Formula  System  Functional  Remark  Binding energy Eb of the germanium 3d5/2 level with respect to the vacuum level of the surface without adsorbates (calibrated to one measured line) [eV]  Ge 3d5/2 chemical shift referenced to the substrate's own Ge 3d5/2 line [eV]
bare Ge(100) slab with p(2×2) dimer buckling  surface Ge atom (bonded to 3 Ge, and to Si of the adsorbate; 0.4 Å below the adsorbate-free surface's top heavy atom) beside reacted SiH2Cl2 (split into ClH2Si (on Ge) and Cl (on Ge)), coverage 0.78 per nm²  HSE06 ΔSCF on r2SCAN+rVV10 geometries  its lab check passed, but had no case like this; a 3p hole stands in for the 3d one; other products may be lower  33.92  0.09